Simulation summary

| Crystal | Symmetry | System | Functional | Remark | Result |
|---|---|---|---|---|---|
| rhombohedral In4Te2SeS | R3m | - | optPBE-vdW | - | calculated energy separation between the highest filled and lowest empty states 0.103 eV |
| monoclinic PtGeS2Se | C2/m | neutral S monovacancy (2-fold site), periodic cell with 30 atoms | HSE03 | - | calculated energy separation between the highest filled and lowest empty states 0.721 eV |
| sulphotsumoite (Bi3Te2S) | - | Br-for-S substitution, 1 in every 6 substituted | HSE06 | - | calculated energy separation between the highest filled and lowest empty states 0.000 eV |
| orthorhombic Ga4AlPSb4 | Imm2 | neutral Ga monovacancy (site 1 of 4), periodic cell with 30 atoms | rev-vdW-DF2 | - | calculated energy separation between the highest filled and lowest empty states 0.000 eV |
| monoclinic Ga4Al3N3P4 | Cm | S-for-N substitution (next to 4 Al), 1 in every 9 substituted | HSE06 | - | calculated energy separation between the highest filled and lowest empty states 0.000 eV |
| Ba3Rh2BiO9 | P-3m1 | neutral O vacancy (next to 1 Rh), 30-atom cell | HSE06 | doubtful: the moment doesn't fit the electron count, so bands are partly filled on this k-mesh | calculated energy separation between the highest filled and lowest empty states 0.000 eV; total magnetization of the cell 3.5 Bohr magnetons; largest on-site spin moment 0.625 Bohr magnetons |
| rhombohedral platinum nickel oxide PtNi3O6 | R3 | - | PBEsol | - | calculated energy separation between the highest filled and lowest empty states 0.110 eV |
| SnGeSeTe | P3m1 | neutral Ge interstitial, 48-atom cell | HSE06 | - | calculated energy separation between the highest filled and lowest empty states 0.000 eV |
| rhombohedral Ca2BiSbO6 | R3 | neutral Ca on the Sb site, periodic cell with 40 atoms | r²SCAN0 | - | calculated energy separation between the highest filled and lowest empty states 2.134 eV; total magnetization of the cell 3 Bohr magnetons; largest on-site spin moment 0.363 Bohr magnetons |
| chalcopyrite CdGeAs2 | I-42d | Se substituting for Ge, 12.5% Se | r2SCAN | - | calculated energy separation between the highest filled and lowest empty states 0.149 eV |
| monoclinic cadmium mercury telluride CdHgTe2 | Pm | neutral Cd monovacancy (site 1 of 3), periodic cell with 24 atoms | PBEsol | - | calculated energy separation between the highest filled and lowest empty states 0.000 eV |
| trigonal Hf2ZrS2Se4 | P-3m1 | Sb-for-Zr substitution, 1 in every 4 substituted | HSE06+D3(BJ) | doubtful: a missing or small moment may come from starting with too little spin, or none | calculated energy separation between the highest filled and lowest empty states 0.000 eV |
| In2PbCl2Br2 | P-1 | Ga substituting for Pb, 1 in 5 | r²SCAN+rVV10 | - | calculated energy separation between the highest filled and lowest empty states 0.000 eV |
| rhombohedral InAl3As2Sb2 | R3m | neutral Sb on the In site, periodic cell with 32 atoms | r²SCAN+rVV10 | - | calculated energy separation between the highest filled and lowest empty states 0.000 eV |
| monoclinic Ba2CuTeO6 | C2/m | neutral Ba monovacancy (12-fold site), periodic cell with 40 atoms | HSE06 | - | calculated energy separation between the highest filled and lowest empty states 1.096 eV; total magnetization of the cell 4 Bohr magnetons; largest on-site spin moment 0.954 Bohr magnetons |
| cubic Hf-Fe-Zn compound HfFeZn4 | F-43m | Ta-for-Hf substitution, 1 in every 4 substituted | r2SCAN | doubtful: the moment doesn't fit the electron count, so bands are partly filled on this k-mesh | calculated energy separation between the highest filled and lowest empty states 0.000 eV |
| tetragonal GeS2 | I-42d | Ir-for-Ge substitution, x_Ir = 10% | HSE06 | - | calculated energy separation between the highest filled and lowest empty states 0.672 eV; total magnetization of the cell 1 Bohr magnetons; largest on-site spin moment 0.473 Bohr magnetons |
| HfTi2Te6 | - | Bi substituting for Ti in a sheet, 1 in 8 | PBEsol | - | calculated energy separation between the highest filled and lowest empty states 0.000 eV |
| rhombohedral BaPb2C2O6F2 | R-3m | In-for-Pb substitution, 1 in every 8 substituted | DD-r²SCANH | - | calculated energy separation between the highest filled and lowest empty states 3.110 eV; total magnetization of the cell 1 Bohr magnetons |
| orthorhombic Cs-In compound CsIn3 | F222 | - | TM | - | calculated energy separation between the highest filled and lowest empty states 0.097 eV |
| orthorhombic cadmium mercury selenide CdHg3Se4 | Pmn2_1 | P-for-Se substitution (site 1 of 3), 1 in every 16 substituted | LDA | - | calculated energy separation between the highest filled and lowest empty states 0.000 eV |
| cubic palladium phosphide PdP2 | Pa-3 | - | WC | - | calculated energy separation between the highest filled and lowest empty states 0.066 eV |
| wurtzite BeO | P6_3mc | Si-for-Be substitution, 1 in every 24 substituted | DSH | - | calculated energy separation between the highest filled and lowest empty states 5.938 eV |
| KLiMnCl6 | P312 | neutral Cl interstitial, 27-atom cell | HSE06 | - | calculated energy separation between the highest filled and lowest empty states 0.000 eV; total magnetization of the cell 10 Bohr magnetons; largest on-site spin moment 3.621 Bohr magnetons |